Computed values

(CH$_3$)$_3$CNH$_2$* dissociation to (CH$_3$)$_3$CNH* + H* on CH$_2$CHCHCH$_2$/Mo(110) with 1.8 CH$_2$CHCHCH$_2$ species/nm², slab cell with a surface area of 1.12 nm²
functional: r²SCAN+rVV10//rev-vdW-DF2
remark: the same calculation in rev-vdW-DF2 missed its lab check on clean surfaces' barriers; the layer has a lower arrangement that the search missed; any barrier to entering the layer is left out
energy of the transition state relative to the gas-phase reactant: -0.60 eV

reaction HI* → H* + I* on Ru(0001) precovered with 1.3 PhEt per nm², 1.59 nm² cell, PhEt: ethylbenzene
functional: rev-vdW-DF2
remark: this method missed its lab check on clean surfaces' barriers; any barrier to entering the layer is left out
energy of the transition state relative to the gas-phase reactant: -0.61 eV

the reaction CH3CH2I* → C2H5* + I* on Rh(111) precovered with 1.9 (Cp) per nm², 1.57 nm² cell
functional: rev-vdW-DF2
remark: this method missed its lab check on clean surfaces' barriers; any barrier to entering the layer is left out
energy of the transition state relative to the gas-phase reactant: -0.76 eV

NbF$_5$* → NbF$_4$* + F* on H-precovered, Si-terminated NbSi$_2$(10-12) (9.8 H/nm²), slab cell with a surface area of 1.53 nm²
functional: rev-vdW-DF2
remark: this method missed its lab check on clean surfaces' barriers; the layer rearranges into a higher form than its reference, and a lower one may exist
energy of the transition state relative to the gas-phase reactant: -0.11 eV

dissociation of adsorbed SiH$_2$Cl$_2$ into adsorbed SiH$_2$Cl and adsorbed Cl on the Si-terminated (011) surface of PtSi (b < a < c setting) precovered with 17.7 Pt per nm², slab cell with a surface area of 1.58 nm²
functional: rev-vdW-DF2
remark: this method missed its lab check on clean surfaces' barriers; the path may rise further; only an estimate, as no saddle converged; further bonds break past the saddle
energy of the transition state relative to the gas-phase reactant: -0.54 eV

surface reaction SiH$_3$N(CH$_3$)$_2$* → N(CH$_3$)$_2$* + SiH$_3$* on NiSi(111) (Ni/Si termination) precovered with 0.6 iPr-dad/nm², 1.54 nm² cell, iPr-dad: 1,4-diisopropyl-1,4-diazabutadiene
functional: optB88-vdW//rev-vdW-DF2
remark: the same calculation in rev-vdW-DF2 missed its lab check on clean surfaces' barriers; the top lies below the separated reactants or products
energy of the transition state relative to the gas-phase reactant: -1.22 eV

elementary step Al(C2H5)2(Cp)* -> Al(C$_2$H$_5$)$_2$* + (Cp)* on the Al/Ru-terminated RuAl(110) slab
functional: RPBE//rev-vdW-DF2
energy of the transition state relative to the gas-phase reactant: -0.78 eV

reaction Cu(dmap)2* → Cu(dmap)* + dmap* on Al-terminated θ-CuAl2(001) precovered with 10.9 O per nm², 1.83 nm² cell, dmap: 1-dimethylamino-2-propoxide
functional: r²SCAN+rVV10//rev-vdW-DF2
remark: the same calculation in rev-vdW-DF2 missed its lab check on clean surfaces' barriers; the layer has a lower arrangement that the search missed; the surface itself rearranges; the layer rearranges into a higher form than its reference, and a lower one may exist
energy of the transition state relative to the gas-phase reactant: -3.34 eV

CoH(PF$_3$)$_4$(ads) → CoH(PF$_3$)$_3$(ads) + PF$_3$(ads) on CoSi$_2$(111) (Si termination, Si precoverage 16.1 nm⁻²), slab cell with a surface area of 1.49 nm²
functional: RPBE//rev-vdW-DF2
remark: the barrier may be too high, as the path starts above the reactants' lowest state; the saddle is mainly another motion than the bond's breaking
energy of the transition state relative to the gas-phase reactant: 1.86 eV
energy of the transition state less that on the clean surface, both relative to the gas: -0.21 eV

splitting of surface-bound AlH(CH$_3$)$_2$ into surface-bound Al(CH$_3$)$_2$ and H on the Al/Sc-terminated (111) face of Al$_3$Sc already carrying 5.2 adsorbed iodine atoms per square nanometer, slab cell with a surface area of 1.16 nm²
functional: optB88-vdW//rev-vdW-DF2
remark: the same calculation in rev-vdW-DF2 missed its lab check on clean surfaces' barriers; any barrier to entering the layer is left out
energy of the transition state relative to the gas-phase reactant: -1.14 eV

O loss from MoO$_2$Cl$_2$* to give MoOCl$_2$* and O* on the Si-terminated (112) facet of tetragonal-phase MoSi$_2$ already carrying 5.6 I adatoms per nm², slab cell with a surface area of 1.24 nm²
functional: RPBE//rev-vdW-DF2
remark: the surface itself rearranges; the layer rearranges into a higher form than its reference, and a lower one may exist; the search may have missed a lower arrangement of the layer
energy of the transition state relative to the gas-phase reactant: 1.58 eV
energy of the transition state less that on the clean surface, both relative to the gas: 2.46 eV

the reaction Ti(CH3)2Cp2* → Ti(CH3)2(Cp)* + (Cp)* on Si-terminated C54-TiSi2(111) precovered with 8.8 Si per nm², 1.82 nm² cell
functional: optB88-vdW//rev-vdW-DF2
remark: the same calculation in rev-vdW-DF2 missed its lab check on clean surfaces' barriers; the search may have missed a lower arrangement of the layer
energy of the transition state relative to the gas-phase reactant: 0.51 eV

the reaction CH3OH* → CH3O* + H* on Ir(111) precovered with 1.9 acac per nm², 1.61 nm² cell, acac: acetylacetonate
functional: rev-vdW-DF2
remark: this method missed its lab check on clean surfaces' barriers; the barrier may be too high, as the path starts above the reactants' lowest state; any barrier to entering the layer is left out
energy of the transition state relative to the gas-phase reactant: -0.05 eV